Computed values

TaNb2Mo5 in I4/mmm / LDA+SOC / calculated bandgap: 0.00 eV